Simulation summary

Task: estimate the DFT-r2SCAN result for MgZn2-type Mg2Eu(10-10) surface (10.8 Å film).
Answer: surface energy 0.66 J/m²

Q: What does rSCAN give for Pb6Se5Te(10-10) surface [P-3m1] (7.5 Å film) (remark: doubtful: it includes the strain energy of another functional's geometry)?
A: The surface energy is 0.38 J/m².

Task: estimate the BEEF-vdW result for TiTa2W2Mo4(100) surface [C2/m] (12.8 Å film) (remark: doubtful: it includes the strain energy of another functional's geometry).
Answer: surface energy 3.24 J/m²

Q: What does DFT-HSE06 give for KZnP(11-20) surface [P-6m2] (6.0 Å film)?
A: The surface energy is 0.56 J/m².

Q: What does SevenNet-0 (machine-learned potential) give for CrFeSi(110) surface [F-43m] (13.1 Å film)?
A: The surface energy is 1.81 J/m².

Q: What does WC give for Y2Se3(10-11) surface [R-3c] (11.7 Å film) (remark: doubtful: it includes the strain energy of another functional's geometry)?
A: The surface energy is 0.83 J/m².

Q: What does DFT-PBEsol give for the (010) surface of InGa4AlSb6 [Cm] (6.5 Å film)?
A: The surface energy is 0.48 J/m².

Q: What does r²SCAN+rVV10 give for the (001) surface of LaNiAu2 [Cmcm] (7.5 Å film)?
A: The surface energy is 1.52 J/m².